At the r²SCAN+D4 level, Al3BN4 (P-43m, #215) (ε_biax = +1% in the (110) plane) (remark: without LO-TO splitting) shows a highest zone-center phonon frequency of 783 cm-1. According to PBEsol, PbCdLi2O4 (I-42m, #121) (remark: without LO-TO splitting) has a highest zone-center phonon frequency of 541 cm-1. At the SevenNet-l3i5 (machine-learned potential) level, Ga2AgZr (P4/mmm, #123) (remark: without LO-TO splitting) shows a highest zone-center phonon frequency of 186 cm-1. At the SevenNet-0 (machine-learned potential) level, K3NaO2 (P-4m2) (remark: without LO-TO splitting) shows a highest zone-center phonon frequency of 272 cm-1. According to HSE06, Cu2AlBSe4 (I-4) (-3% uniaxial strain along [001]) (remark: without LO-TO splitting) has a highest zone-center phonon frequency of 577 cm-1. At the SevenNet-l3i5+D3(BJ) (machine-learned potential) level, PN2F5 (P1, #1) (external pressure of 1.5 GPa) (remark: doubtful: it relaxed to a cell whose proportions differ from the given one's by over 8%; without LO-TO splitting) shows a highest zone-center phonon frequency of 2344 cm-1. At the HSE06 level, B4PAsSb2 (R3m) (remark: without LO-TO splitting) shows a highest zone-center phonon frequency of 779 cm-1. At the r²SCAN+D3(BJ) level, AlBr2I (P-1) (remark: without LO-TO splitting) shows a highest zone-center phonon frequency of 454 cm-1.